inverse Heusler Fe2CoGe by PET-OMat-S (machine-learned potential) -> lowest optical phonon at the zone centre (negative if imaginary) 212.7 cm⁻¹
Zr2Cu3In2 (space group R-3m) by r²SCAN -> density of states within about 0.2 eV of the Fermi level 0.602 states/eV per atom
AcF2I (space group P-3m1), uniaxially strained by -0.8% along [1-100] by r²SCAN+D3(BJ) -> mean transverse strain 0.225 %
HfNb2RuN4 (space group P3m1) by HSE -> energy of formation -0.74 eV per atom